Computed values

r²SCAN run on Si(001)/SiO2 interface with interstitial H, abrupt model, 0.84×10¹⁴ atoms/cm² (remark: another sort of site lies lower; a nearly equal site gives another shift; an idealized interface; this method failed its lab check) finished: segregation energy (from the interior of Si) = -0.08 eV, potential step from the dopant (rise of SiO2's bands against Si's) = -0.20 eV
r²SCAN run on In_Ga substitutional defect at the interface between Pd(001) and GaN(0001), 1.42×10¹⁴ atoms/cm² (remark: an idealized interface; this method failed its lab check on Si and Ge) finished: segregation energy (from the interior of GaN) = -0.98 eV, shift of the electron barrier (doped less clean) = 0.12 eV
HSE run on Al0.5Ga0.5As/GaAs(001) heterostructure with an interfacial As atom replaced by P, 1.56×10¹⁴ atoms/cm² finished: segregation energy (from the interior of GaAs) = -0.06 eV, segregation energy (from the interior of Al0.5Ga0.5As) = 0.00 eV, partition energy (inside Al0.5Ga0.5As less inside GaAs) = -0.06 eV, shift of the band offsets (Al0.5Ga0.5As less GaAs) = 0.00 eV
r²SCAN run on H as an interstitial at the interface of ZrB2(0001) on GaN(0001), 2.85×10¹⁴ per cm² (remark: the reference site may not be converged; a lone dopant may differ; an idealized interface; this method failed its lab check on Si and Ge) finished: segregation energy (from the interior of GaN) = -3.12 eV, segregation energy (from the interior of ZrB2) = -1.85 eV, partition energy (inside ZrB2 less inside GaN) = -1.28 eV
HSE run on palladium substitution for tungsten at the WSi2(110)/Si(111) interface, 1.95×10¹⁴ atoms/cm² (remark: another sort of site lies lower; the contact is strongly strained; an idealized interface; the same calculation in r2SCAN failed its lab check) finished: segregation energy (from the interior of WSi2) = -1.28 eV
r²SCAN run on NiSi(001)/Si(001) interface with Bi substituted for Si, 0.56×10¹⁴ atoms/cm² (remark: the contact is strongly strained; the reference site may not be converged; an idealized interface; this method failed its lab check) finished: segregation energy (from the interior of Si) = -1.27 eV, segregation energy (from the interior of NiSi) = -2.34 eV
HSE run on palladium substitution for molybdenum at the MoSi2(110)/Si(001) interface, 1.12×10¹⁴ atoms/cm² (remark: another sort of site lies lower; a nearly equal site gives another shift; an idealized interface; the same calculation in r2SCAN failed its lab check) finished: segregation energy (from the interior of MoSi2) = -1.52 eV, shift of the electron barrier (doped less clean) = 0.05 eV
HSE run on Ga in place of Ge at the interface of Y3Ge5(0001) on Ge(111), 1.2×10¹⁴ per cm² (remark: the reference site may not be converged; an idealized interface; the same calculation in r2SCAN failed its lab check) finished: segregation energy (from the interior of Ge) = -0.61 eV